First-principles data

compound & space group & system & theory & remark & result \\
\hline
the aqueous cleavage of the Ge-H bond of Ge(SiH3)F2-H (a cluster model of SiGe) by F⁻ & - & 3 further explicit waters, etchant at 1 mol/L, an alternative to the lowest path found, associative path & r2SCAN-D4/SMD//B3LYP-D4 & this method missed its lab check; rough, as a constrained structure stands in for a saddle; ωB97M-V's barriers for Ge and SiGe are far above those from measured etch rates & free energy of activation ΔG_act (25 °C, max. rise from reactants or any prior minimum) 108.9 kJ mol⁻¹ \\
monoclinic IGZO & P2/m & osmium substitutional on gallium (Os_Ga), Ga and Zn ordered in rows, charge +2, spin 1/2, about Cs symmetry, nucleus: In with 6 O at 2.13 to 2.26 Å, 3.68 Å from the atom with the most spin, mean of 2 alike & DD-PBE0 on HSE06 geometries & - & site spin magnetisation (Voronoi-cell integration) 0.003 electrons \\
a stack of MoS2, WS2 and WS2 (bottom to top) in AbA CaC BcB stacking & - & sites lettered from the bottom, anions in capitals, strained to a common lattice & optB86b-vdW & not checked against measurements & separation of the closest atomic planes of layers 1 and 2 (numbered bottom to top) 3.051 angstrom; separation of the closest atomic planes of layers 2 and 3 (numbered bottom to top) 3.070 angstrom \\
orthorhombic perovskite NbO3Sr & - & r²SCAN geometry, a < c < b setting & PBEsol + Boltzmann transport with a constant mean free path & the same calculation in r2SCAN missed its lab check & 1/(e·abs(mean R_H)) at 295 K 2.02 ×10²² cm⁻³; carrier Hall mobility normalised to a mean free path of 1 nm at 295 K 2.08 cm² V⁻¹ s⁻¹ \\